First-principles data

At the rev-vdW-DF2//r2SCAN+rVV10 level, SiHCl3 adsorbed on the amorphous Al2O3 surface carrying 7.2 OH per square nanometre (coverage 0.90 per nm², reacted: split into SiOH2Cl2 (with OH from the surface, unbound) and Cl (on Al), 1 Si-Cl bond opened) (remark: not checked against measurements; one small patch, and a learned potential made the glass; the surface is metastable, as it has a lower form; other products may be lower) shows a ΔE_ads, reactive, from the gas phase (exothermic < 0) of -1.19 eV.
According to DFT-r2SCAN, an H atom (neighbours In at 1.76 Å (which has 5 O); nearest O at 2.57 and 2.78 Å) at an O vacancy holding two H (charge 0; as two H on metals; the missing O was bonded to 2 Ga and 1 Zn; nearest metals Ga at 1.7 Å, Ga at 1.9 Å, Zn at 3.4 Å, In at 3.9 Å and Ga at 4.1 Å) in low-density amorphous InGaZnO4 (5.24 g/cm³) (remark: such values missed their lab check, which had only other elements; a learned potential made the glass) has a nuclear quadrupole coupling constant C_Q of ²H of 0.057 MHz and an asymmetry ηQ of the quadrupole coupling tensor of 0.06.
At the r2SCAN+rVV10 level, the etch step HCl(g) → Cl (on 1 Hf) + H (on 1 O) (HCl splitting its H-Cl bond, starting over Hf and O) on amorphous HfO2 with 6.7 F per nm² (1.19 nm² cell) (remark: not checked against measurements; one patch of a glass that a learned potential made; the surface is metastable, as it has a lower form) shows a pre-reaction adsorption energy, negative for a bound state of -0.56 eV and a ΔE_rxn (separated reactants → product) of -1.09 eV.
According to RPBE//rev-vdW-DF2, the surface step IrCl(CO)3* + AlH2* → Ir(CO)3* + AlH2Cl* on the Al/Ir-terminated (110) face of IrAl (remark: this method puts whole depositions too far uphill; a bond is so stretched that an adsorbate may be little more than its pieces) has a reaction energy at infinite separation of the adsorbed species of -1.83 eV.
At the r2SCAN-D4//ωB97X-D3(BJ) level, the gas-phase formation of WClF5 and SiH2ClF from WF6 and SiH2Cl2 via ligand exchange (remark: not checked against measurements) shows an activation enthalpy at 298 K relative to the separated reactants on the singlet surface of 114.4 kJ mol⁻¹.
At the HSE06 + transition-state theory with a kT/h prefactor level, regular Al-O bonding site near the all-amorphous interface of Al2O3 on In3GaZn2O8 (2.8 Å into the amorphous Al2O3 from interface 2, total charge 0, reaction: among the atoms of Al-O + HF, a step that breaks O-Al, Al-O, Al-O and O-H and forms Al-O, Al-O and O-H) (remark: one path at one site in one model; a more direct path may be much lower; more than one step, with one saddle converged; not checked against measurements) shows a common logarithm of the forward rate coefficient in s⁻¹, with zero-point correction, at 125 °C of 6.9, a common logarithm of the forward rate coefficient in s⁻¹, with zero-point correction, at 400 °C of 9.6, a base-10 logarithm of the reverse rate constant (s⁻¹) including zero-point energy at 125 °C of 1.1 and a base-10 logarithm of the reverse rate constant (s⁻¹) including zero-point energy at 400 °C of 6.2.
At the r2SCAN-D4//ωB97X-D3(BJ) level, the electron-capture-induced dissociation of vapor-phase P(NH2) into NH2 and P⁻ (remark: not checked against measurements; a ground state's spin is unsure) shows a 0 K thermochemical threshold energy of 2.34 eV.
According to B2GP-PLYP-D3(BJ)//ωB97X-D3(BJ), fragmentation of the vapor-phase GaF3(py) complex on electron capture into a GaF3⁻ ion and a pyridine molecule (py: pyridine) (remark: not checked against measurements) has a 0 K thermochemical threshold energy of -0.01 eV.
According to transition-state theory on rev-vdW-DF2//r2SCAN+rVV10, MoCl5 adsorbed on a full inhibitor layer of bis(dimethylamino)dimethylsilane (bound by SiMe2(NMe2)2 + 2 H* → SiC4H13N* + C2H7N; 2.0 per nm²) on amorphous WO3 with 4.1 OH per nm² (a model of tungsten's native oxide) (1.46 nm² cell, gas at 10 Pa) (remark: not checked against measurements; one patch of a glass that a learned potential made; other bonds change too; with estimated vibrations) has a log10 of the equilibrium fractional coverage by the intact molecule at 400 °C, ignoring reactions of -9.0.
According to DFT-PBEsol, (Ca, Si) co-doped layered hexagonal AlN with 8.33% Ca and 8.33% Si on the cation sites, layers held flat (on a wurtzite-phase (0001) template at +3% epitaxial strain, single quasirandom Al40Ca4Si4N48 supercell) (remark: not checked against measurements) has an energy relative to the wz film of 212.5 meV per formula unit.
At the a collision-limit estimate on ωB97M-V//PBE0-D3(BJ) with Lindemann falloff level, the gas-phase reaction cyclo[CH(CH3)CH2CH2CH2CH2CH2] → cyclo[C(CH3)CH2CH2CH2CH2CH2] + H (remark: not checked against measurements) shows a lg(k_upper / s⁻¹) at 300 °C, 100 Pa of N2 of -19.4.
According to r2SCAN with a full core hole, an O atom (neighbours Zn at 1.92 Å (which has 4 O), Zn at 1.95 Å (4 O), In at 2.15 Å (6 O); 2.3 Å from the defect) at an O vacancy (charge +2; the missing O was bonded to 2 In, 1 Ga and 1 Zn; nearest metals In at 1.9 Å, Zn at 2.0 Å, Ga at 2.4 Å, In at 2.6 Å and Zn at 3.2 Å) in amorphous In-Ga-Zn oxide (In:Ga:Zn = 1:1:4) (1 eV broadening, energy scale calibrated to ZnO's measured peak) (remark: not checked against measurements; a learned potential made the glass) has an oxygen K-edge photoabsorption cross section at peak 1 of 2 of 1.12 Mb and an O K-edge absorption cross section at the 2nd of 2 peaks of 0.51 Mb.
According to PBEsol ΔSCF on r2SCAN+rVV10 geometries, an O atom (bonded to H and S; donating an H bond to O) of intact adsorbed MeSO3H on dried amorphous SiO2, with strained, exposed Si and 1.4 free OH per nm² (coverage 0.69 per nm²) (remark: its lab check passed, but had no case like this; one small patch, and a learned potential made the glass; the surface is metastable, as it has a lower form; at best metastable, as a reacted form is lower) has an O 1s binding energy (referenced to the vacuum level of the adsorbate-free surface, calibrated to one measured line) of 540.27 eV and an O 1s binding energy shift relative to the substrate peak of 2.09 eV.
According to LAK + Boltzmann transport with a constant relaxation time, Pd2As [Cmc21] (r2SCAN-optimized geometry with lattice parameters a < c < b) (remark: the same calculation in r2SCAN missed its lab check on Hall coefficients for a constant mean free path) has an ordinary Hall coefficient R0 at 295 K in a weak field parallel to a (negative for electron-like carriers) of -13.0 ×10⁻¹⁰ m³/C, an ordinary low-field Hall coefficient RH for B ∥ b at 295 K (negative for electrons) of 1.70 ×10⁻¹⁰ m³/C, an initial slope dρ_H/dB of the ordinary Hall resistivity at 295 K for B ∥ c (negative if electron-like) of 1.33 ×10⁻¹⁰ m³/C and a low-field ordinary Hall constant at 295 K, averaged over field directions (positive if hole-like) of -3.31 ×10⁻¹⁰ m³/C.
According to PBE0-D3(BJ) on r2SCAN+rVV10 geometries, the reaction Si-O + NH3 → Si-NH2 + H-O of one molecule with one Si-O bond in OSG (SiCOH) with one methyl group per Si atom (modeled as Si22C22O33H66) (local geometry of one site picked for low-energy transition and final states: 1.65 Å bond from the attacked Si (3 O and 1 C ligands) to the leaving O (bound to 2 Si, 128° apart)) (remark: barely checked against measurements; the glass is a bond-switching model; probably about 0.2 eV too low, to judge by coupled cluster on molecules) has a transition-state energy relative to the gas-phase molecule and pristine glass of 0.95 eV and a barrier height from the molecule's lowest-energy configuration adjacent to the bond of 1.14 eV.
At the LAK on r2SCAN geometries level, an O atom (neighbours In at 2.16 Å (which has 5 O), In at 2.19 Å (5 O), In at 2.19 Å (3 O), In at 2.29 Å (5 O); 3.61 Å from the defect) at an O vacancy holding one H (charge 0; as H on metal; the missing O was bonded to 3 In; nearest metals In at 2.1 Å, In at 2.5 Å, In at 2.5 Å, In at 3.3 Å and In at 3.6 Å) in amorphous In2O3 (remark: not checked against measurements; a learned potential made the glass; it may ionize in a larger cell; this form is never the stable one in HSE06) shows a ¹⁷O a_iso of -56.6 MHz, a principal ¹⁷O hyperfine coupling constant of smallest magnitude of -48.4 MHz, an intermediate-magnitude principal component of the oxygen-17 hyperfine interaction of -48.7 MHz and a principal ¹⁷O hyperfine coupling constant of largest magnitude of -72.7 MHz.
At the DFT-r2SCAN level, an O atom (neighbours Ga at 1.98 Å (which has 5 O), Zn at 1.99 Å (4 O), Zn at 2.03 Å (5 O), Zn at 2.04 Å (5 O); 2.45 Å from the defect) at interstitial H (charge 0; as H on metal; nearest metals Zn at 1.7 Å, Zn at 1.8 Å, Zn at 3.0 Å, Zn at 3.1 Å and Zn at 3.3 Å) in amorphous Ga-Zn-O with Ga:Zn = 1:5 (remark: a learned potential made the glass; this form is never the stable one in HSE06) shows a s-channel spin population in the atom's projector augmented-wave sphere of 0.003 electrons and an atomic p spin population (PAW sphere) of 0.096 electrons.
According to r2SCAN + SOC, Mg4Ir7As6 [Im-3m] (r2SCAN lattice parameters and atomic positions) has a ballistic-limit conductance per cross-sectional area, current crossing the (001) plane of 0.207 ×10¹⁵ S/m², a ballistic-limit conductance per cross-sectional area, current crossing the (110) plane of 0.230 ×10¹⁵ S/m² and a ballistic-limit conductance per cross-sectional area, current crossing the (111) plane of 0.243 ×10¹⁵ S/m².
At the PBE0-D3(BJ)//ωB97X-D3(BJ) level, the gas-phase dissociation InMe(SMe) → InMe + SMe (remark: not checked against measurements) shows a BDE at 0 K of 1.62 eV.
At the PBE0-D3(BJ) level, the gas-phase reaction Si(CH3)3(OC(CH3)(CHC(CH3)(O))) → Si(CH2)(CH3)(OC(CH3)(CHC(CH3)(O))) + CH4 (remark: not checked against measurements) shows an enthalpy of reaction at 298 K of 132.2 kJ mol⁻¹ and an entropy change on reaction at a temperature of 298 K and a pressure of 1 bar of 126 J/(mol K).
At the rev-vdW-DF2 on r2SCAN+rVV10 geometries level, one H2 molecule in Si42C10O64 model of amorphous silicon oxycarbide containing 9 at.% carbon and no hydrogen (at one cell's lowest site, centred 3 Å from the nearest atom of the undisturbed glass, closest contacts H to O 2.71 Å and H to O 2.80 Å) (remark: not checked against measurements; the glass is a bond-switching model) shows an incorporation energy relative to the isolated gas species (negative if bound) of -0.14 eV.
According to r2SCAN+rVV10, wurtzite-type GaN with lutetium substituted on 8.33% of the cation sites ((0001) film, biaxial strain ε = +1%, one quasi-random cation arrangement in a Ga44Lu4N48 cell) has a volume per cation of 23.70 Å3, a c/a lattice parameter ratio of 1.589, a ū (cell-averaged internal parameter) of 0.3818 and a mean in-plane stress (tensile positive) of 3.8 GPa.
At the r2SCAN-D4//PBE0-D3(BJ) level, the gas-phase reaction AlMe3 + NH3 → AlMe2(NH2) + CH4 (remark: not checked against measurements) shows an enthalpy of reaction at 298 K of -104.1 kJ mol⁻¹.
At the DFT-r2SCAN level, wurtzite GaN with Zn on 6.25% of the cation sites and compensating vacancies on 2.08% of the N sites (stress-free, one quasi-random Ga45Zn3N47 cell) (remark: not checked against measurements) shows a vL along c at constant D of 7.91 km/s.
At the DFT-r2SCAN level, oxygen vacancy near the a-Al2O3/a-SiO2 interface (z = 0.5 Å into a-Al2O3 (z = 0 at interface 2), bonding neighbors: 3 Al) (remark: one site in one model; shallow levels aren't counted; includes a wider rearrangement of the stack; a lower structure may be missing) shows a stable charge state at the VBM of amorphous Al2O3 of 2 e and a most stable charge state when EF lies at the CBM of a-Al2O3 of 0.00 e.
According to DFT-r2SCAN, interstitial H in amorphous In-Ga oxide (In:Ga = 1:1) (180-atom sample no. 2) (remark: a learned potential made the glass; the activation energy is too high, to judge by measurements) has a percolation threshold energy for long-range hopping above the most stable site, charge state +1 of 1.32 eV.
At the r2SCAN+rVV10 level, one HF molecule in hydrogenated amorphous carbon (a-C:H) with 36% H (modelled as C96H54) (at one cell's bottleneck, in a ring of 26 C atoms, centred 1.44 Å from the nearest atom of the undisturbed glass, closest contact H to C 1.64 Å) (remark: the glass is a bond-switching model) shows a hop distance over the barrier of 5.5 angstrom, a max net atomic shift over the hop (glass atoms only) of 0.1 angstrom, a migration energy Em for that individual jump from its shallower side, computed with coarser settings of 1.20 eV and a saddle-point energy of that single hop relative to its lower-energy endpoint (lower-precision settings) of 1.27 eV.
According to RPBE, substitutional Be (Be_{Ni}) in fcc Ni (remark: this method missed its lab check) has a defect relaxation volume of -3.3 Å3, a formation energy sensitivity to equibiaxial tensile strain in the (111) plane, ∂E_form/∂ε of 52 meV/% and a strain derivative of the defect formation energy under uniaxial tension along [100] of 11 meV/%.
According to rev-vdW-DF2, MoO2Br2* → MoO2Br* + Br* on Mo(110) already carrying 3.6 × 10¹⁴ C2H5/cm² (1.12 nm² of surface per periodic cell) (remark: this method missed its lab check on clean surfaces' barriers; the layer rearranges into a higher form than its reference, and a lower one may exist; the barrier may be too high, as the path starts above the reactants' lowest state; the saddle has no imaginary mode on a rigid slab) has an ETS − EIS, with the adsorbed reactant as initial state of 0.83 eV.
At the a mean-field microkinetic model on optB88-vdW//rev-vdW-DF2 (worse than guessing on published processes) level, thermal ALD of PtSi on Si-terminated PtSi(011) (b < a < c setting) using PtCl2(CO)2 followed by Si3H8 (doses: 10 Pa for 2 s then 100 Pa for 10 s, with 5 s purges) (remark: this model missed its lab check; growth from the precursor alone may be false; the model has no sink for the precursor's carbon, so any that stays limits growth; no sign that the precursor is stable; some by-products' volatility is assumed; saturation is unsure, as dense layers rebuild the surface; a dose's limit may be the assumed depth at some temperatures) shows an ALD window upper limit (scan range 50–400 °C) of 400 °C.
At the scalar-relativistic r2SCAN level, the Mn + Pb system (two neutral atoms in free space) (lowest-energy electronic solution found) shows a HOMO level at 2.4 Å separation of -4.54 eV.
At the CCSD(T)//ωB97X-D3(BJ) level, the gas-phase abstraction ReCl5 + H → ReCl4 + HCl (remark: the same calculation in ωB97M-V missed its lab check on transition metals' reaction enthalpies; strong spin-orbit coupling is left out) shows a ΔH_rxn at 298 K of -169.7 kJ mol⁻¹.